Calculated properties

formula; space group; theory; calculated smallest direct gap [eV]
orthorhombic Cd5SSe2Te2; Imm2; DFT-r2SCAN; 0.928